DFT results

Formula, Symmetry, Method, Calculated E_gap [eV]
InAlO3, P6_3/mmc, an optimally tuned hybrid with spin-orbit coupling, 5.33